First-principles data

Compound  Symmetry  Functional  Result  expt.
GeSTe  P-3m1, No. 164  r2SCAN+rVV10  density ρ 5.45 g cm⁻³; formation energy with respect to competing phases 211 meV atom⁻¹; energy of cohesion 3.23 eV atom⁻¹; electronic density of states at the Fermi level N(E_F) 0.65 per eV per atom  GeSTe (β): density = 4.7 g/cm³ (phase obtained by shock compression)
terbium(III) hydride (TbH3)  Pmmn, No. 59  r2SCAN  density ρ 7.53 g cm⁻³; formation energy with respect to competing phases 53 meV atom⁻¹  TbH3 (hexagonal, P-3c1): density = 6.81 g/cm³